Q: What does r²SCAN+rVV10 give for Sn3O4F4 (space group P21/c)?
A: The crystallographic density Dx is 5.76 g/cm^3, the E_compound − E_competing phases is 71 meV atom⁻¹ and the crystal binding energy relative to isolated atoms is 4.51 eV/atom.

Q: What does r²SCAN give for YCo3Ni2 (space group P6/mmm)?
A: The crystallographic density Dx is 7.78 g/cm^3, the E_compound − E_competing phases is 49 meV atom⁻¹, the crystal binding energy relative to isolated atoms is 4.75 eV/atom and the total DOS at the Fermi energy is 0.90 per eV per atom.

Q: What does r²SCAN give for ZrSiO4 (space group I41/amd)?
A: The crystallographic density Dx is 4.63 g/cm^3, the E_compound − E_competing phases is -40 meV atom⁻¹ and the crystal binding energy relative to isolated atoms is 7.04 eV/atom.
Measurements on ZrSiO4 (I41/amd) find a density of 4.669 g/cm³ (zircon, X-ray density).

Task: estimate the r²SCAN result for BaHf12S8 (space group P21/m).
Answer: crystallographic density Dx 9.40 g/cm^3, E_compound − E_competing phases 51 meV atom⁻¹, crystal binding energy relative to isolated atoms 6.20 eV/atom and total DOS at the Fermi energy 0.15 per eV per atom

Task: estimate the r²SCAN result for IrGaO3 (space group R-3).
Answer: crystallographic density Dx 9.87 g/cm^3, E_compound − E_competing phases 244 meV atom⁻¹ and crystal binding energy relative to isolated atoms 4.92 eV/atom

Task: estimate the r²SCAN result for Cu4Pd10Ta (space group I4/m).
Answer: crystallographic density Dx 11.69 g/cm^3, E_compound − E_competing phases 9 meV atom⁻¹, crystal binding energy relative to isolated atoms 4.54 eV/atom and total DOS at the Fermi energy 0.36 per eV per atom

Q: What does r²SCAN give for Sc2Ca2O5 (space group Pnma)?
A: The crystallographic density Dx is 3.40 g/cm^3, the E_compound − E_competing phases is 83 meV atom⁻¹ and the crystal binding energy relative to isolated atoms is 6.43 eV/atom.

Task: estimate the r²SCAN result for Zr5Ge2Bi2 (space group Cmce).
Answer: crystallographic density Dx 8.49 g/cm^3, E_compound − E_competing phases -5 meV atom⁻¹, crystal binding energy relative to isolated atoms 5.25 eV/atom and total DOS at the Fermi energy 0.61 per eV per atom

Q: What does r²SCAN+rVV10 give for hcp Mg (space group P63/mmc)?
A: The crystallographic density Dx is 1.81 g/cm^3, the E_compound − E_competing phases is -2 meV atom⁻¹, the crystal binding energy relative to isolated atoms is 1.82 eV/atom and the total DOS at the Fermi energy is 0.36 per eV per atom.
Experiment gives it a density of 1.74 g/cm³ (hex) and a cohesive energy of 1.53 eV per atom (hcp, 0 K).

Task: estimate the r²SCAN+rVV10 result for ZrLu2CaSeS5 (space group P1).
Answer: crystallographic density Dx 4.83 g/cm^3, E_compound − E_competing phases 18 meV atom⁻¹ and crystal binding energy relative to isolated atoms 5.71 eV/atom

Q: What does r²SCAN give for BePt (space group R-3m)?
A: The crystallographic density Dx is 13.98 g/cm^3, the E_compound − E_competing phases is 316 meV atom⁻¹, the crystal binding energy relative to isolated atoms is 5.19 eV/atom and the total DOS at the Fermi energy is 0.36 per eV per atom.

Q: What does r²SCAN+rVV10 give for Sn6Au6Li11K (space group P-3m1)?
A: The crystallographic density Dx is 7.41 g/cm^3, the E_compound − E_competing phases is 58 meV atom⁻¹, the crystal binding energy relative to isolated atoms is 3.07 eV/atom and the total DOS at the Fermi energy is 0.33 per eV per atom.

Q: What does r²SCAN give for antifluorite Rb2Se (space group Fm-3m)?
A: The crystallographic density Dx is 3.18 g/cm^3, the E_compound − E_competing phases is -180 meV atom⁻¹ and the crystal binding energy relative to isolated atoms is 2.60 eV/atom.
Experimentally, it has a density of 3.22 g/cm³ (cubic, 298 K) and a cohesive energy of 2.78 eV per atom (heats of formation).

Q: What does r²SCAN give for Ca2Cs3F7 (space group I4/mmm)?
A: The crystallographic density Dx is 4.19 g/cm^3, the E_compound − E_competing phases is 0 meV atom⁻¹ and the crystal binding energy relative to isolated atoms is 4.63 eV/atom.

Task: estimate the r²SCAN result for Ta2N3 (space group Ia-3).
Answer: crystallographic density Dx 11.55 g/cm^3, E_compound − E_competing phases 122 meV atom⁻¹, crystal binding energy relative to isolated atoms 7.22 eV/atom and total DOS at the Fermi energy 0.58 per eV per atom

Q: What does r²SCAN give for alpha-Zr (space group P63/mmc)?
A: The crystallographic density Dx is 6.45 g/cm^3, the crystal binding energy relative to isolated atoms is 5.68 eV/atom and the total DOS at the Fermi energy is 0.764 per eV per atom.
When Zr (P63/mmc) is measured, the density is 6.506 g/cm³ (hexagonal, 293 K) and the cohesive energy is 146 kcal/mol (hcp, heat of sublimation).